- the aqueous cleavage of the Ge-Ge bond of GeH(GeH3)2-GeH3 (a cluster model of germanium) by F⁻ with NH4⁺, 3 further explicit waters, etchant at 1 mol/L, its parts already together, direct path with no adduct: PBE0-D3(BJ)/SMD//B3LYP-D4 (remark: this method missed its lab check; no saddle was found, so a constrained structure stands in for it; in ωB97M-V/SMD it lies below a neighboring minimum, so is no barrier from that side) Gibbs energy of the first transition state relative to the separated reactants (Ge-F forms and Ge-Ge breaks, 25 °C) 149.9 kJ/mol
- Ga-N bond breaking by HCl(aq) in GaN modeled as a GaCl2(H2O)-NH2 cluster, 1 M pre-complexed etchant, +3 explicit H2O, new metal-ligand bond forms first: ωB97M-V/SMD//B3LYP-D4 (remark: this method missed its lab check; includes the metal's uptake of water; the metal may hold too few waters) Gibbs energy of the first transition state relative to the separated reactants (Ga-Cl forms, 25 °C) 6.5 kJ/mol, Gibbs energy of the second transition state relative to the separated reactants (Ga-N breaks and H transfer, 25 °C) 27.7 kJ/mol
- Nb-O bond breaking by HCl(aq) in Nb2O5 modeled as a NbO(OH)2-ONbO(OH)2 cluster, 1 M pre-complexed etchant, +3 explicit H2O, new metal-ligand bond forms first: r2SCAN-D4/SMD//B3LYP-D4 (remark: this method missed its lab check; includes the metal's uptake of water; the metal may hold too few waters; forms with a further bridge, which can be much lower, were left out) Gibbs energy of the first transition state relative to the separated reactants (Nb-Cl forms, 25 °C) -26.6 kJ/mol, Gibbs energy of the intermediate relative to the separated reactants (with the bond whole and a new group other than water on the metal, 25 °C) -43.8 kJ/mol, Gibbs energy of the second transition state relative to the separated reactants (Nb-O breaks, 25 °C) -9.4 kJ/mol, Gibbs energy of the product complex relative to the separated reactants (25 °C) -21.3 kJ/mol
- the aqueous cleavage of the Si-O bond of Si(CH3)2(OH)-OSiH3 (a cluster model of a low-k organosilicate) by water (helped by NH3), 3 further explicit waters, etchant at 1 mol/L, associative path: r2SCAN-D4/SMD//B3LYP-D4 (remark: this method missed its lab check; in ωB97M-V/SMD it lies below a neighboring minimum, so is no barrier from that side) Gibbs energy of the first transition state relative to the separated reactants (Si-O forms and H transfer, 25 °C) 69.1 kJ/mol
- Si-C bond cleavage of the SiF3-CH2OH cluster by F⁻ in aqueous solution (pristine or plasma-exposed low-k film model), 3 additional explicit H₂O, etchant at 1 mol L⁻¹, associative reaction path: ωB97M-V/C-PCM//B3LYP-D4 (remark: this method missed its lab check; no saddle was found, so a constrained structure stands in for it) Gibbs energy of the first transition state relative to the separated reactants (Si-F forms, 25 °C) 27.4 kJ/mol
- the aqueous oxidation of the Si-Ge bond of SiF3-Ge(GeH3)3 (a cluster model of SiGe) by HO2⁻, 3 further explicit waters, etchant at 1 mol/L, multistep oxidation: PBE0-D3(BJ)/SMD//B3LYP-D4 (remark: this method missed its lab check; no saddle was found, so a constrained structure stands in for it) Gibbs energy of the first transition state relative to the separated reactants (Si-O forms, 25 °C) 28.4 kJ/mol
- Si-H oxidation in Si(OSiH3)2(SiH3)-H by aqueous ClO⁻ (Si native oxide cluster model), 3 additional explicit water molecules, 1 M etchant, stepwise oxidation: LC-ωPBE-D3(BJ)/SMD//B3LYP-D4 (remark: this method missed its lab check; no saddle was found, so a constrained structure stands in for it; in ωB97M-V/SMD it lies below a neighboring minimum, so is no barrier from that side) Gibbs energy of the first transition state relative to the separated reactants (Si-O forms, 25 °C) 36.0 kJ/mol
- Si–N bond cleavage by H3PO4 together with H3O⁺ in the silicon nitride cluster model Si(NH2)F2-NHSiH3 in aqueous solution, associative reaction path, 1 M etchant as a preformed complex, 3 added explicit waters: ωB97M-V/C-PCM//B3LYP-D4 (remark: this method missed its lab check; the vibrations don't confirm a saddle) Gibbs energy of the first transition state relative to the separated reactants (Si-O forms, 25 °C) 20.9 kJ/mol
- cleavage of the Si–H bond in the Si(OSiH3)2(SiH3)–H cluster model of native silicon oxide by HF2⁻ in aqueous solution, 3 additional explicit H₂O, etchant at 1 mol L⁻¹, associative reaction path: LC-ωPBE-D3(BJ)/SMD//B3LYP-D4 (remark: this method missed its lab check) Gibbs energy of the first transition state relative to the separated reactants (Si-F forms and H transfer, 25 °C) 53.9 kJ/mol, Gibbs energy of the intermediate relative to the separated reactants (adduct, 25 °C) 38.6 kJ/mol, Gibbs energy of the second transition state relative to the separated reactants (Si-H breaks and H transfer, 25 °C) 65.1 kJ/mol
- the aqueous cleavage of the Si-O bond of SiF3-OSi(OH)3 (a cluster model of SiO2) by HF2⁻, 4 further explicit waters, etchant at 1 mol/L, associative path: ωB97M-V/SMD//B3LYP-D4 (remark: this method missed its lab check; in ωB97M-V/SMD it lies below a neighboring minimum, so is no barrier from that side) Gibbs energy of the first transition state relative to the separated reactants (Si-F forms and H transfer, 25 °C) 5.8 kJ/mol, Gibbs energy of the third transition state relative to the separated reactants (H transfer, 25 °C) -45.0 kJ/mol
- aqueous oxidation of the Si-Si bond of SiH2(NH2)-SiH3 (a cluster model of silicon-rich nitride) by peracetic acid, 3 additional explicit water molecules, 1 M etchant, stepwise oxidation: ωB97M-V/C-PCM//B3LYP-D4 (remark: this method missed its lab check; no saddle was found, so a constrained structure stands in for it) Gibbs energy of the first transition state relative to the separated reactants (Si-O forms, 25 °C) 27.1 kJ/mol
- H2O2/F⁻ oxidation of the Si-Si bond in the silicon cluster model SiHF2-SiH3, in water, 3 additional explicit water molecules, 1 M preassociated etchant, stepwise oxidation: ωB97M-V/C-PCM//B3LYP-D4 (remark: this method missed its lab check; no saddle was found, so a constrained structure stands in for it) Gibbs energy of the first transition state relative to the separated reactants (Si-O forms, 25 °C) 16.7 kJ/mol